Calculated properties

silicon, pair made of a vanadium interstitial defect and Au at a substitutional site, charge +1, spin 1/2, about C2v symmetry, nucleus: Si with 4 Si at 2.36 to 2.37 Å, 7.07 Å from the atom with the most spin, mean of 2 alike | HSE06 (remark: the ground state is unsure; may be spin-contaminated; the isotropic part lacks core polarization) | principal ²⁹Si hyperfine value (smallest in size): 20.5 MHz | principal ²⁹Si hyperfine value (middle in size): 21.2 MHz | principal ²⁹Si hyperfine value (largest in size): 34.3 MHz
a parallel bilayer of CdCl2 on ZrSe2 in AbC BcA stacking, sites lettered from the bottom, anions in capitals, strained to a common lattice | r2SCAN+rVV10 (remark: not checked against measurements) | valence band maximum relative to the vacuum above (at Γ): -5.984 eV | share of the valence band maximum on layer 1 from the bottom: 100 % | share of the valence band maximum on layer 2 from the bottom: 0.00 % | conduction band minimum relative to the vacuum above (at M): -5.130 eV | share of the conduction band minimum on layer 1 from the bottom: 100 % | share of the conduction band minimum on layer 2 from the bottom: 0.00 %
Ga7AlAs8 (F-43m), B on Al's site, an ordered alloy | HSE06 | only stable charge: 0.00 e
alpha-alumina, v_{O}–F_{O} complex, spin magnetic moments of 0 and 1 μB in charge states +3 and +2, respectively, metastable in charge state +3 | HSE06 (remark: the pair isn't bound at some charges; such values missed their lab check) | emission width at 0 K (electron capture at charge +3): 0.76 eV | emission width at 0 K (hole capture at charge +2): 0.75 eV
Si₂N dangling-bond center near the Si(001)–Si2N2O interface after F addition, 4.6 Å from interface 1 on the amorphous Si2N2O side | HISS (remark: one site in one model; the site was built around H, so may be tight; a lower structure may be missing; not checked against measurements) | passivation reaction energy (negative if exothermic) exchanging atoms with F2 molecules (Fermi level at mid-gap of Si): -1.12 eV | passivation reaction energy (negative if exothermic) from HF, releasing 1/2 H2 (Fermi level at mid-gap of Si): 1.92 eV
surface reaction MoO2Br2_ads → MoOBr2_ads + O_ads on Mo(321) with 7.2 × 10¹⁴ cm⁻² of preadsorbed CH3, simulation cell of 1.11 nm² in the surface plane | rev-vdW-DF2 (remark: this method missed its lab check on clean surfaces' barriers; the layer rearranges into a higher form than its reference, and a lower one may exist; the barrier may be too high, as the path starts above the reactants' lowest state; the search may have missed a lower arrangement of the layer) | activation barrier from the adsorbed reactant: 0.90 eV
amorphous oxide of Ga and Zn in the atomic ratio 5:1, O atom (bonded to 1 Ga and 2 Zn; 3.47 Å from the defect) at interstitial H (charge -1; as a hydroxyl; nearest metals Ga at 2.5 Å, Ga at 2.8 Å, Ga at 2.8 Å, Ga at 2.8 Å and Zn at 3.2 Å) | r2SCAN (remark: such values missed their lab check; a learned potential made the glass; metals trap two of the electrons) | quadrupole coupling C_Q of ¹⁷O: 4.78 MHz | field-gradient asymmetry η: 0.86
rutile SnO2, clean (110) surface, ordered monolayer of the thiol C6H6S (R-SH → RS* + H*, R = phenyl, H* on a surface anion), 1-molecule cell, 2.33 molecules/nm² | rev-vdW-DF2 (remark: sensitive to the slab's thickness) | mean number of bonds to the surface: 1 per molecule | bond length from the molecule's S to the surface's Sn: 2.52 Å
layered hexagonal (held flat) AlN with Mg on 16.7% of the cation sites and Zr on 16.7% of the cation sites, clamped to the wurtzite phase's (0001) plane at -1% biaxial strain, one quasi-random Al32Mg8Zr8N48 cell | PBEsol (remark: not checked against measurements) | lattice constant a: 3.218 Å | lattice constant c: 4.576 Å
the aqueous cleavage of the Si-O bond of Si(OSiH3)2(O⁻)-OSiH3 (a cluster model of SiO2 in an alkali) by HF, 3 further explicit waters, etchant at 1 mol/L, associative path | LC-ωPBE-D3(BJ)/SMD//B3LYP-D4 (remark: this method missed its lab check; the change with temperature is unreliable) | log10 of the Eyring rate per bond in s⁻¹ (80 °C, 1 mol/L of etchant): 4.3
diffusion of the O self-interstitial along the (110) twin boundary in monoclinic ZrO2, q = 0 | r2SCAN (remark: this method missed its lab check) | migration barrier (along [001]): 1.28 eV | migration barrier (in the plane, perpendicular to [001]): 1.50 eV | migration barrier in the easiest direction minus the bulk's: 0.33 eV | migration barrier in the easiest direction minus the bulk's, plus the segregation energy: -0.01 eV
SiH3Cl* → SiH2Cl* + H* step on Si-terminated NbSi2(10-12) at a CH3 precoverage of 7.8 nm⁻², simulation cell of 1.53 nm² in the surface plane | harmonic transition-state theory on RPBE//rev-vdW-DF2 (remark: the surface itself rearranges; the layer rearranges into a higher form than its reference, and a lower one may exist; may include a further rebuilding of the surface; any barrier to entering the layer is left out) | log10 of the reaction probability per collision from the gas (300 °C, if the layer doesn't block it): -10.3
CH2* + O* -> CH* + OH* on Ir (100) | harmonic transition-state theory on r2SCAN+rVV10//rev-vdW-DF2 (remark: the same calculation in rev-vdW-DF2 missed its lab check on barriers) | log10 of the backward rate constant in s⁻¹ (300 °C, per site at unit coverages): 0.4
orthorhombic (Pca2_1) ZrO2(001) ferroelectric capacitor with Ti-terminated TiN(111) electrodes at zero bias, 8 cation planes thick, rock-salt TiN strained to fit the film, abrupt single-domain model, polarization counted from cubic fluorite, with 1/2 O added for each outermost cation at its top interface, polarized away from the top interface | LDA on r2SCAN+rVV10 geometries (remark: not checked against measurements; includes any change in the interface's reconstruction) | energy change from the stoichiometric interface (relative to O2 at 0 K, uncorrected): -5.86 eV per O added
transition state in the aqueous cleavage of the Ga-O bond of Ga(OH)2(H2O)-OZn(OH)(H2O)2 (a cluster model of an oxide of In, Ga, Zn or Sn, such as IGZO or ITO) by H3PO4, 3 further explicit waters, etchant at 1 mol/L, direct path with no adduct; at this point: Ga-O forms, Ga-O breaks and H transfer | ωB97M-V/SMD//B3LYP-D4 | Ga-O Wiberg bond order (bond to the leaving group): 0.38 | intrinsic atomic orbital charge on the central Ga: 1.27 e | intrinsic atomic orbital charge on the leaving O: -0.82 e | Ga-O Wiberg bond order (forming bond): 0.36
atomic F adsorbed on Si-terminated tetragonal WSi2(112) precovered with 4.8 O per nm², 1.24 nm² cell | rev-vdW-DF2 (remark: the surface itself rearranges) | shortest bond from adsorbate F to surface Si: 1.61 Å